Simulation summary

1. Al(N(CH3)2)2Br adsorbed on Al-terminated γ-TiAl(110): detailed balance with unit sticking on RPBE//rev-vdW-DF2 (remark: the same calculation in rev-vdW-DF2 missed its lab check on binding energies) base-10 logarithm of the desorption rate constant in s⁻¹ at 200 °C 5.8, base-10 logarithm of the desorption rate constant in s⁻¹ at 300 °C 8.3, base-10 logarithm of the desorption rate constant in s⁻¹ at 400 °C 9.9
2. adsorbed MoF5 on the Mo–Si-terminated t-MoSi2(110) surface (t = tetragonal): detailed balance with unit sticking on optB88-vdW//rev-vdW-DF2 (remark: the same calculation in rev-vdW-DF2 missed its lab check on binding energies) base-10 logarithm of the desorption rate constant in s⁻¹ at 200 °C -18.5, base-10 logarithm of the desorption rate constant in s⁻¹ at 300 °C -12.1, base-10 logarithm of the desorption rate constant in s⁻¹ at 400 °C -7.5
3. c-C5H6 adsorbate on the (111) facet of Ni: detailed balance with unit sticking on rev-vdW-DF2 (remark: this method missed its lab check on binding energies) base-10 logarithm of the desorption rate constant in s⁻¹ at 200 °C -0.6, base-10 logarithm of the desorption rate constant in s⁻¹ at 300 °C 2.6, base-10 logarithm of the desorption rate constant in s⁻¹ at 400 °C 4.7
4. CH4 on Co/Si-terminated CoSi2(110): detailed balance with unit sticking on r2SCAN+rVV10//rev-vdW-DF2 (remark: the same calculation in rev-vdW-DF2 missed its lab check on binding energies) base-10 logarithm of the desorption rate constant in s⁻¹ at 200 °C 10.8, base-10 logarithm of the desorption rate constant in s⁻¹ at 300 °C 11.0, base-10 logarithm of the desorption rate constant in s⁻¹ at 400 °C 11.0
5. NHNH on the (110) surface of tungsten: detailed balance with unit sticking on optB88-vdW//rev-vdW-DF2 (remark: the same calculation in rev-vdW-DF2 missed its lab check on binding energies) base-10 logarithm of the desorption rate constant in s⁻¹ at 200 °C -22.3, base-10 logarithm of the desorption rate constant in s⁻¹ at 300 °C -15.4, base-10 logarithm of the desorption rate constant in s⁻¹ at 400 °C -10.6
6. atomic I adsorbed on Si-terminated C54-TiSi2(111): detailed balance with unit sticking on rev-vdW-DF2 (remark: this method missed its lab check on binding energies) base-10 logarithm of the desorption rate constant in s⁻¹ at 200 °C -11.9, base-10 logarithm of the desorption rate constant in s⁻¹ at 300 °C -7.5, base-10 logarithm of the desorption rate constant in s⁻¹ at 400 °C -4.3
7. AlHF2 adsorbed on Al-terminated Al3Ti(110): detailed balance with unit sticking on r2SCAN+rVV10//rev-vdW-DF2 (remark: the same calculation in rev-vdW-DF2 missed its lab check on binding energies) base-10 logarithm of the desorption rate constant in s⁻¹ at 200 °C -4.9, base-10 logarithm of the desorption rate constant in s⁻¹ at 300 °C -1.1, base-10 logarithm of the desorption rate constant in s⁻¹ at 400 °C 1.6
8. BHI2 on the (321) surface of molybdenum: detailed balance with unit sticking on optB88-vdW//rev-vdW-DF2 (remark: the same calculation in rev-vdW-DF2 missed its lab check on binding energies; some starts fell apart, so it may be short-lived) base-10 logarithm of the desorption rate constant in s⁻¹ at 200 °C 2.3, base-10 logarithm of the desorption rate constant in s⁻¹ at 300 °C 4.8, base-10 logarithm of the desorption rate constant in s⁻¹ at 400 °C 6.5